First-principles data

PBEsol gives Ti2RuNi2Al5(101) surface (#123) (11.4 Å film) a surface energy γ of 2.41 J m-2.
EAM (force field) predicts that MoNi2(10-10) surface (#191) (10.5 Å film) has a surface energy γ of 1.81 J m-2.
AM05 predicts that Zr5CN4(010) surface (#71) (4.6 Å film) (remark: doubtful: it includes the strain energy of another functional's geometry) has a surface energy γ of 1.74 J m-2.
HSE06 gives IrGaGe2(110) surface (#63) (10.7 Å film) (remark: doubtful: it includes the strain energy of another functional's geometry) a surface energy γ of 1.31 J m-2.
r2SCAN gives ScAl2(11-20) surface (#191) (13.4 Å film) a surface energy γ of 1.36 J m-2.
PET-OMat-S (machine-learned potential) predicts that Ti4GeC2Bi(11-20) surface (#187) (4.7 Å film) has a surface energy γ of 1.73 J m-2.
r2SCAN gives WPt2Ni(100) surface (#139) (3.8 Å film) a surface energy γ of 2.51 J m-2.
r²SCAN+rVV10 predicts that TaCo4Ga3(100) surface (#139) (10.2 Å film) has a surface energy γ of 2.27 J m-2.
r2SCAN predicts that Rh2CoSe6(110) surface (#12) (3.6 Å film) has a surface energy γ of 0.79 J m-2.
HISS gives BaTlSb(10-10) surface (#186) (4.2 Å film) (remark: doubtful: it includes the strain energy of another functional's geometry) a surface energy γ of 0.65 J m-2.
vdW-DF3-opt2 predicts that Pd2Ni3GeSi3(010) surface (#38) (5.4 Å film) (remark: doubtful: it includes the strain energy of another functional's geometry) has a surface energy γ of 1.89 J m-2.
r2SCAN gives KLiHgF6(11-20) surface (#149) (5.4 Å film) a surface energy γ of 0.22 J m-2.
MEAM (force field) gives the (001) surface of PtCu6 (I4/mmm) (11.4 Å film) a surface energy γ of 1.33 J m-2.
r2SCAN gives the (001) surface of MgTi4N5 (Immm) (7.5 Å film) a surface energy γ of 3.24 J m-2.
MACE-MPA-0 (machine-learned potential) gives Ti5ZnSb2(101) surface (#140) (11.4 Å film) a surface energy γ of 1.40 J m-2.
LDA gives the (0001) surface of Hf6In2N (P-3m1) (15.3 Å film) (remark: doubtful: it includes the strain energy of another functional's geometry) a surface energy γ of 1.99 J m-2.
HISS gives the (11-20) surface of LiBa2CuP2 (P-6m2) (10.7 Å film) (remark: doubtful: it includes the strain energy of another functional's geometry) a surface energy γ of 0.77 J m-2.
PBEsol predicts that Y3AsS2(10-10) surface (#164) (3.4 Å film) has a surface energy γ of 1.31 J m-2.
PET-OMat-S (machine-learned potential) predicts that Pb2Sn2SSe3(110) surface (#99) (9.0 Å film) has a surface energy γ of 0.18 J m-2.
HSE12 gives CaZnGe(11-20) surface (#194) (8.5 Å film) (remark: doubtful: it includes the strain energy of another functional's geometry) a surface energy γ of 1.08 J m-2.
WC predicts that the (111) surface of Pd6Zn2B (Fm-3m) (4.6 Å film) (remark: doubtful: it includes the strain energy of another functional's geometry) has a surface energy γ of 1.66 J m-2.
PBEsol gives CuGa2AsSe2(010) surface (#36) (6.8 Å film) a surface energy γ of 0.29 J m-2.
r2SCAN gives SnGe4S4Te(11-20) surface (#160) (3.9 Å film) (remark: doubtful: it includes the strain energy of another functional's geometry) a surface energy γ of 0.06 J m-2.
r2SCAN gives the (100) surface of Na2PtS2 (Cmc21) (5.3 Å film) a surface energy γ of 1.24 J m-2.